[r²SCAN] S impurity at the fcc-Cu Σ13(510)[001] STGB, solute coverage of one atom per 0.98 nm² (remark: only its sign was checked against measurements): Rice-Wang strengthening energy per solute atom (positive = strengthening, negative = embrittling), solute left at its as-cleaved site = -1.61 eV, ΔW_sep (solute at its as-cleaved surface site) = -0.26 J/m2
[RPBE] W at the coincidence interface of Mo(110) with β-Si3N4(0001), one solute atom per 1.05 nm², matched at 15:2 surface cells, rotated by 19.5°, Si3N4 strained by 3.6% and 1.5% (remark: the same calculation in r2SCAN missed its lab check; an idealized interface, with no sites tried inside the Si3N4): Rice-Wang strengthening energy per solute atom (positive = strengthening, negative = embrittling), solute remaining on the Mo surface = 0.03 eV
[r²SCAN] Co substituting for Al at the Σ3 (111)[1-10] symmetric tilt grain boundary in CsCl-type RuAl, one solute atom per 0.62 nm² (remark: not checked against measurements; the fracture surfaces are metastable): solute-induced change in the work of separation per solute atom in the Rice-Wang model, lowest-energy site on either fracture surface (negative = embrittling) = -0.12 eV, W_sep(segregated) − W_sep(clean), solute at the lowest-energy site on either fracture surface = -0.03 J/m2, segregation energy at the free surface for the solute in its preferred site on either fracture surface, zero at a substitutional site in bulk RuAl (negative = segregates) = -0.31 eV
[r²SCAN] rhenium at the Σ3 (110) twist boundary in body-centered cubic molybdenum, solute coverage of one atom per 0.84 nm² (remark: only its sign was checked against measurements): Rice-Wang strengthening energy per solute atom (positive = strengthening, negative = embrittling), solute left at its as-cleaved site = 0.15 eV, ΔW_sep (solute at its as-cleaved surface site) = 0.03 J/m2
[GGA-PBEsol] interstitial C at the Σ3 (112)[1-10] symmetric tilt grain boundary in fluorite CoSi2, solute coverage of one atom per 1.04 nm² (remark: not checked against measurements; the fracture surfaces are metastable): Rice-Wang strengthening energy per solute atom (positive = strengthening, negative = embrittling), solute left at its as-cleaved site = 0.07 eV
[RPBE] Mn substituting for Cu at the (101)[010] symmetric tilt grain boundary in θ-CuAl2, one solute atom per 0.92 nm² (remark: not checked against measurements; a lower structure of the clean boundary exists): solute-induced change in the work of separation per solute atom in the Rice-Wang model, lowest-energy site on either fracture surface (negative = embrittling) = 0.34 eV
[GGA-PBEsol] interstitial F at the coincidence interface of C54 TiSi2(001) with Ta-terminated WC-type TaN(0001), solute density one per 1.38 nm², 7:19 coincidence cell, 4.2° rotation, TaN strained by -1.2% and -1.8%, cell setting with a shortest and c longest (remark: the same calculation in r2SCAN missed its lab check; an idealized interface, with no sites tried inside the TaN; the conductor would break within itself first): Rice-Wang change in cleavage work per impurity atom (negative when embrittling), impurity left on the TiSi2 side of the cleaved interface = -2.43 eV
[r²SCAN] Mn segregant at the coincidence interface between Rh(111) and β-Si3N4(0001), one impurity atom per 1.56 nm², near-coincidence match of 25:3 surface cells, in-plane rotation 30°, misfit accommodated by straining Si3N4 2% and 2% (remark: this method missed its lab check; an idealized interface, with no sites tried inside the Si3N4; the host has moments that may be an artifact): Rice-Wang strengthening energy per solute atom (positive = strengthening, negative = embrittling), solute remaining on the Rh surface = 0.14 eV, ΔW_sep (solute on the Rh fracture surface) = 0.01 J/m2
[r²SCAN] solute H at the coherent Rh(111)/Ru(0001) heterointerface, solute coverage 1 atom per 0.75 nm², 1:1 coincidence cell, 0° rotation, Ru strained -0.6% and -0.6% (remark: this method missed its lab check; an idealized interface, with no sites tried inside the Ru; the host has moments that may be an artifact; the conductor would break within itself first): Rice-Wang strengthening energy per solute atom (positive = strengthening, negative = embrittling), solute remaining on the Ru surface = -0.89 eV, ΔW_sep (solute on the Ru fracture surface) = -0.19 J/m2
[RPBE] C substituting for Si at the (103)[010] symmetric tilt grain boundary in C11b WSi2, one solute atom per 1.00 nm² (remark: not checked against measurements): solute-induced change in the work of separation per solute atom in the Rice-Wang model, lowest-energy site on either fracture surface (negative = embrittling) = -1.15 eV
[GGA-PBEsol] Σ5 (310)[001] symmetric tilt coincidence-site-lattice boundary in CsCl-type RhAl with Ti occupying the Al site, solute coverage of one atom per 0.84 nm² (remark: not checked against measurements): solute-induced change in the work of separation per solute atom in the Rice-Wang model, lowest-energy site on either fracture surface (negative = embrittling) = -0.09 eV
[RPBE] Ti impurity at the Sigma 11 (113) symmetric tilt boundary about [1-10] in fcc Rh, solute coverage of one atom per 0.84 nm² (remark: only its sign in r2SCAN was checked against measurements): solute-induced change in the work of separation per solute atom in the Rice-Wang model, lowest-energy site on either fracture surface (negative = embrittling) = -0.06 eV
[r²SCAN] P-for-Si substitution at the CSL interface of tetragonal MoSi2(110) and TiN(111) (Ti-terminated), one impurity atom per 0.71 nm², near-coincidence match of 4:9 surface cells, in-plane rotation 0.1°, misfit accommodated by straining TiN 0.9% and 0.6% (remark: this method missed its lab check; an idealized interface, with no sites tried inside the TiN; the conductor would break within itself first): Rice-Wang change in cleavage work per impurity atom (negative when embrittling), impurity left on the MoSi2 side of the cleaved interface = 0.23 eV, ΔW_sep/A, solute on the MoSi2 fracture surface = 0.05 J/m2
[r²SCAN] C segregant at the N-terminated Ir(111)/TiN(111) coincidence interface, one impurity atom per 1.02 nm², near-coincidence match of 16:13 surface cells, in-plane rotation 13.9°, misfit accommodated by straining TiN 0.8% and 0.8% (remark: this method missed its lab check; an idealized interface, with no sites tried inside the TiN): Rice-Wang strengthening energy per solute atom (positive = strengthening, negative = embrittling), solute remaining on the Ir surface = -1.14 eV, ΔW_sep (solute on the Ir fracture surface) = -0.18 J/m2
[rev-vdW-DF2] S substituting for Al at the coincidence interface of Al-terminated θ-CuAl2(001) with two sheets of graphene, one solute atom per 1.08 nm², matched at 3:20 surface cells, rotated by 15°, graphene strained by 3.5% and -0.4% (remark: the same calculation in r2SCAN missed its lab check; an idealized interface, with no sites tried inside the graphene): Rice-Wang change in cleavage work per impurity atom (negative when embrittling), impurity left on the CuAl2 side of the cleaved interface = -0.47 eV
[GGA-PBEsol] Ru at the coincidence interface of Mo(001) with TiN(001), one solute atom per 0.79 nm², matched at 8:9 surface cells, rotated by 45°, TiN strained by -0.7% and -0.7% (remark: the same calculation in r2SCAN missed its lab check; an idealized interface, with no sites tried inside the TiN): Rice-Wang strengthening energy per solute atom (positive = strengthening, negative = embrittling), solute remaining on the Mo surface = 0.86 eV